{"formula": "orthorhombic In4PtRh", "sg": "Pmmn", "case": "superlattice with a 2 + 2 repeat", "xc": "DFT (PBEsol)", "enthalpy of formation [eV/atom]": -0.39}
{"formula": "TaNbS4", "sg": "P-6m2", "case": "3 + 3 superlattice", "xc": "r2SCAN+D3(BJ)", "enthalpy of formation [eV/atom]": -1.28}
{"formula": "rhombohedral Al2PSb", "sg": "R-3m", "xc": "DFT (r2SCAN)", "enthalpy of formation [eV/atom]": -0.14}
{"formula": "Ta2Nb2Mn3Fe", "sg": "Pmm2", "case": "4 + 4 superlattice", "xc": "DFT (r2SCAN)", "remark": "doubtful: it includes the strain energy of another functional's geometry", "enthalpy of formation [eV/atom]": -0.02}
{"formula": "tetragonal CuDyOTe", "sg": "P4/nmm", "xc": "r2SCAN-L", "remark": "doubtful: it includes the strain energy of another functional's geometry", "enthalpy of formation [eV/atom]": -1.87}
{"formula": "monoclinic NiPt2Zr3", "sg": "P21/m", "xc": "DFT (r2SCAN)", "enthalpy of formation [eV/atom]": -0.95}
{"formula": "cubic CLu3Pb", "sg": "Pm-3m", "xc": "MACE-MPA-0 (machine-learned potential)", "enthalpy of formation [eV/atom]": -0.60}
{"formula": "Ir4SiGe", "sg": "Pmc21", "case": "1 + 1 superlattice", "xc": "PET-OMat-S (machine-learned potential)", "enthalpy of formation [eV/atom]": -0.28}